amorphous phase of In-Ga-Zn-O with 2:2:1 cation stoichiometry, Ga atom (bonded to 4 O; 2.76 Å from the defect) at interstitial H (charge -1; as a hydroxyl; nearest metals Ga at 2.3 Å, Ga at 2.8 Å, In at 2.9 Å, Zn at 2.9 Å and In at 3.3 Å) / r²SCAN (remark: not checked against measurements; a learned potential made the glass; metals trap two of the electrons, and in HSE06 such forms are almost never as stable as charge +1; includes a lasting rearrangement of the glass; without the cell's charged background, about 0.2 eV higher per unit of positive charge; with the core hole its sign may differ) / Ga 1s BE shift (initial state only) vs. mean Ga BE of the defect-free film: 0.16 eV / initial-state Ga 1s core-level shift (CLS) from the same atom's binding energy in the pristine structure: 0.15 eV